Computed values

Within r2SCAN+rVV10, C13H13FN2OS in No. 2 is found to have a stiffness matrix element C24 of 3.3 GPa, a stiffness matrix element C25 of -0.9 GPa, a stiffness matrix element C26 of -2.9 GPa, a stiffness matrix element C34 of -3.9 GPa, a stiffness matrix element C35 of 0.1 GPa and a stiffness matrix element C36 of -0.2 GPa.

TlCr5Se8 in No. 12 was studied in r2SCAN meta-GGA, where its stiffness matrix element C11 equals 90.6 GPa, its stiffness matrix element C12 equals 29.9 GPa, its stiffness matrix element C13 equals 34.1 GPa, its stiffness matrix element C22 equals 122 GPa, its stiffness matrix element C23 equals 33.3 GPa and its stiffness matrix element C33 equals 86.6 GPa.

BaMo2O5(SeO3)2 in Cmc21 was studied in r2SCAN meta-GGA, where its stiffness matrix element C44 equals 24.5 GPa, its stiffness matrix element C55 equals 39.7 GPa and its stiffness matrix element C66 equals 31.1 GPa.

Within r2SCAN meta-GGA, Ba3Ge2B6O16 in No. 2 is found to have a stiffness matrix element C44 of 38.4 GPa, a stiffness matrix element C55 of 60.7 GPa, a stiffness matrix element C66 of 31.7 GPa, a stiffness matrix element C14 of -3.9 GPa, a stiffness matrix element C15 of 2.7 GPa and a stiffness matrix element C16 of -1.1 GPa.